We ran PBEsol on NbTiSi₄ (F222, orthorhombic) and found that its unit cell dimension a is 4.778 angstrom, its b lattice parameter is 8.246 angstrom and its c lattice constant is 8.584 angstrom.
Experiment gives NiS (P63/mmc) a = 3.439, c = 5.348 Å (NiAs type, form stable above 485 C) and a density of 5.5 g/cm³ (NiAs type). We ran PBEsol on α-NiS and found that its unit cell dimension a is 3.404 angstrom, its c lattice constant is 5.078 angstrom, its crystal density is 5.913 g/cc, its mean nearest-neighbor separation is 2.340 angstrom and its shortest interatomic distance d_min is 2.340 angstrom.